Task: estimate the DFT (r2SCAN) result for zirconium impurity atoms dissolved in NiAl (space group Pm-3m, No. 221) (chemical-potential range limited by precipitation of the pure elements or by vacancies forming spontaneously, without other compounds as competing phases) (remark: this method missed its lab check; this route is in doubt).
Answer: Ni-rich equilibrium activation enthalpy of diffusion via V_Ni, with its most stable site as the zero of energy 6.59 eV, equilibrium activation energy for diffusion by the Al vacancy mechanism, relative to its most stable site (Ni-rich limit) 2.69 eV, equilibrium activation energy for diffusion by the Ni vacancy mechanism, relative to its most stable site (Al-rich limit) 3.42 eV and Al-rich equilibrium activation enthalpy of diffusion via V_Al, with its most stable site as the zero of energy 3.75 eV